Calculated properties

* TlInTe5 (space group C2): r²SCAN+D3(BJ) (remark: doubtful: it includes the strain energy of another functional's geometry) energy measured from that of the I-4 ordering with an unlike-pair fraction of 100% -0.523 meV/atom